With DFT-LDA, we obtain for monoclinic NiSe<sub>4</sub>S<sub>2</sub>F<sub>2</sub> in No. 8 a mixing energy relative to NiS<sub>6</sub>F<sub>2</sub> and NiSe<sub>6</sub>F<sub>2</sub> in the P-1 structure of 27.14 meV per atom.